Calculated properties

compound; space group; functional; result
orthorhombic erbium osmium boride ErOsB2; #62; r²SCAN; average interband dielectric loss factor ε″ over the 800–2500 nm band 24
Sr2CuIn; Amm2; r²SCAN; "perceptual lightness L* 78; color coordinate a* -3; b* coordinate in CIELAB colour space 4; colour coordinate C* (CIELAB) 5"
monoclinic Ni-Rh-Zn compound Ni2RhZn2; #12; r²SCAN; "average partial charge on nickel by Bader partitioning -0.07 e; average partial charge on rhodium by Bader partitioning -0.52 e; average partial charge on zinc by Bader partitioning 0.33 e"
tetragonal cesium barium tin oxide Cs2BaSnO4; #82; r2SCAN+rVV10; "EFG Vzz (Ba) 17.1 ×10²¹ V/m²; (Vxx − Vyy)/Vzz at the Ba site 0.00; Ba NQCC (absolute value) 97.4 MHz; highest nuclear quadrupole resonance frequency of barium 48.7 MHz; EFG Vzz (Sn) 7.45 ×10²¹ V/m²; (Vxx − Vyy)/Vzz at the Sn site 0.00"